Simulation summary

## AcAl2 (space group I41/amd, No. 141)
r²SCAN, from the Fermi surface results
mean free-carrier plasma frequency ωpl: 3.64 eV

## yttrium dialuminide (YAl2) (space group Fd-3m, No. 227)
r²SCAN, from the Fermi surface results
mean free-carrier plasma frequency ωpl: 3.70 eV

## MnFeCo2 (space group Fm-3m, No. 225)
r²SCAN, from the Fermi surface results
mean free-carrier plasma frequency ωpl: 3.22 eV

## Ta3Mo2Ni4 (space group I4/mmm, No. 139)
r²SCAN, from the Fermi surface results
mean free-carrier plasma frequency ωpl: 3.80 eV

## Nb2FeAl3 (space group R-3m, No. 166)
r²SCAN, from the Fermi surface results
mean free-carrier plasma frequency ωpl: 3.49 eV

## NbNi5 (space group F-43m)
r²SCAN, from the Fermi surface results
mean free-carrier plasma frequency ωpl: 3.12 eV

## Th2Ge2SiTe (space group Ama2, No. 40)
r²SCAN, from the Fermi surface results
mean free-carrier plasma frequency ωpl: 1.70 eV

## Zr2ReAl3 (space group P63/mmc, No. 194)
r²SCAN, from the Fermi surface results
mean free-carrier plasma frequency ωpl: 1.84 eV

## WMnIr2 (space group P4/mmm, No. 123)
r²SCAN, from the Fermi surface results
mean free-carrier plasma frequency ωpl: 4.86 eV

## LaNi2Pt3 (space group P6/mmm, No. 191)
r²SCAN, from the Fermi surface results
mean free-carrier plasma frequency ωpl: 3.74 eV

## PaAl3 (space group Pm-3m, No. 221)
r²SCAN, from the Fermi surface results
mean free-carrier plasma frequency ωpl: 5.94 eV

## L21 Cu2TiAl
r²SCAN, from the Fermi surface results
mean free-carrier plasma frequency ωpl: 4.88 eV

## ZrRh3Ge2 (space group P63/mmc)
r²SCAN, from the Fermi surface results
mean free-carrier plasma frequency ωpl: 3.72 eV

## ordered HfGa0.5Al0.5 (space group P21/c, No. 14)
r²SCAN, from the Fermi surface results
mean free-carrier plasma frequency ωpl: 2.72 eV

## Ta2FeOsAl2 (space group Cmcm, No. 63)
r²SCAN, from the Fermi surface results
mean free-carrier plasma frequency ωpl: 2.59 eV

## MnNi (space group I41/amd, No. 141)
r²SCAN, from the Fermi surface results
mean free-carrier plasma frequency ωpl: 3.43 eV